First-principles data

compound & space group & method & result \\
\hline
Hf4BN3 & Pm-3m & a learned potential, quasi-harmonic to first order, on a structure that the potential relaxed and DFT didn't & coefficient of linear thermal expansion parallel to c at 300 K (machine learning force field) 6.2 ppm/°C \\
NiAsO3 & P1 & HSE06 & theoretical E$_{g}$^dir 4.36 eV; theoretical density 5.01 g/cm^3; decomposition energy (negative if stable) 40 meV atom⁻¹ \\
TiGeSb & P4/nmm & r2SCAN & bulk modulus B$_{0}$ 107 GPa \\
BaSn$_{2}$Br$_{6}$ & P-31m & diffusion Monte Carlo on cohesion (with LDA's fixed nodes) & DMC atomization energy per atom 3.22 eV atom⁻¹ \\
V$_{3}$Ga$_{2}$C & P4$_{1}$32 & r2SCAN & E$_{form}$ -0.46 eV atom⁻¹ \\
Ca$_{2}$AlVO$_{5}$ & Ima2 & HSE06 & theoretical E$_{g}$^dir 2.82 eV \\
Tl2HgSiTe4 & I-42m & r2SCAN+rVV10 & shear elastic modulus 13 GPa; Young's modulus E 33 GPa \\
chalcopyrite CuBSe$_{2}$ & - & HSE06 & theoretical E$_{g}$^dir 2.39 eV \\
SrMnN$_{2}$ & Pbca & r2SCAN & magnetization M 0.00 μB/atom \\
Sr$_{2}$AsI & R-3m & r2SCAN+rVV10 & theoretical density 4.42 g/cm^3; decomposition energy (negative if stable) -57 meV atom⁻¹; E$_{coh}$ per atom 3.81 eV atom⁻¹ \\
Nb$_{3}$Mo$_{2}$ & I4/mmm & r2SCAN & magnetization M 0.00 μB/atom \\
Sr$_{2}$P$_{2}$S$_{6}$ & P2$_{1}$/c & HSE06 & theoretical bandgap energy 4.31 eV \\